First-principles data

DFT-r2SCAN gives ZrCuAl [Imma] a maximum local magnetic moment of 0.61 μ_B, a Js of 0.25 T, an absolute DOS spin polarization at EF of 2 % and an energy of the lowest non-ferromagnetic order relative to the ferromagnetic state of 29 meV per magnetic atom. DFT-r2SCAN gives Rb2CuMo2Br9 [R3m, #160] a volumetric mass density of 4.15 g/cm³, a formation energy with respect to competing phases of 61 meV/atom and an E_coh of 3.10 eV atom⁻¹. r²SCAN+rVV10 gives CsRb2K2Br5 [Immm, #71] an enthalpy of formation of -1.98 eV atom⁻¹. DFT-r2SCAN gives YAuGe [P6_3mc, #186] a volumetric mass density of 9.48 g/cm³, a formation energy with respect to competing phases of -98 meV/atom, an E_coh of 4.73 eV atom⁻¹ and a D(EF) of 0.13 per eV per atom.